Simulation summary

1. MoY₆Sb₂ (No. 189), (101̄0) surface plane, 21.0 Å slab: r2SCAN meta-GGA surface energy 0.89 J/m²
2. AlCo₂Si (No. 123), (110) surface plane, 7.6 Å slab: SCAN+rVV10 (remark: doubtful: it includes the strain energy of another functional's geometry) surface energy 2.47 J/m²
3. AgAlO2 (P63/mmc), (10-10) surface, 5.0 Å film: PET-MAD-S 1.6 (machine-learned potential) surface energy 0.94 J/m²
4. Pt₂LaGe (No. 62), (100) surface plane, 3.8 Å slab: PET-OMAD-S (machine-learned potential) surface energy 1.21 J/m²
5. In₃SbS₆ (No. 11), (010) surface plane, 3.8 Å slab: rMS-RPBEl (remark: doubtful: it includes the strain energy of another functional's geometry) surface energy 0.10 J/m²
6. Ni₂Fe₃Mn₂ (No. 12), (100) surface plane, 4.9 Å slab: SCAN+rVV10 (remark: not the ground state; doubtful: it includes the strain energy of another functional's geometry) surface energy 2.39 J/m²
7. Ag2PbBr4 (C2/m), (110) surface, 8.5 Å film: r2SCAN meta-GGA surface energy 0.13 J/m²
8. Al₃Ag₄ (No. 8), (010) surface plane, 7.4 Å slab: r²SCAN+D3(BJ) surface energy 1.31 J/m²